c-indium oxide, Pt_In, In site (S6), charge +2, total moment 1 μB by r2SCAN → distance from Pt to O (the 2 nearest O) 2.00 Å, distance from Pt to O (the 3rd to 4th nearest O) 2.02 Å, distance from Pt to O (the 5th to 6th nearest O) 2.04 Å